DFT results

H in place of one Ni atom 4.0 Å below the ferromagnetic Ni(111) surface, H sits at the side of the vacancy, whose formation is included by rev-vdW-DF2 → signed vertical distance of H above the clean slab's top atoms -4.86 Å, off-center displacement of H 1.49 Å, H–Ni nearest-neighbour distance 1.76 Å, Bader charge of the hydrogen atom -0.14 e, net change in the slab magnetic moment -1.0 μB, maximum displacement of the host atoms 0.05 Å
atomic hydrogen incorporated interstitially just below the (111)-oriented Mo surface, 1.9 H atoms/nm², most stable site up to 2.15 Å deep by rev-vdW-DF2 → signed vertical distance of H above the clean slab's top atoms -2.79 Å, H–Mo nearest-neighbour distance 1.83 Å, Bader charge of the hydrogen atom -0.46 e
H in place of one W atom 3.1 Å below the Si-terminated tetragonal WSi2(112) surface, H sits at the side of the vacancy, whose formation is included by rev-vdW-DF2 → signed vertical distance of H above the clean slab's top atoms -3.71 Å, off-center displacement of H 1.21 Å, H–Si nearest-neighbour distance 1.54 Å, Bader charge of the hydrogen atom -0.60 e, maximum displacement of the host atoms 0.55 Å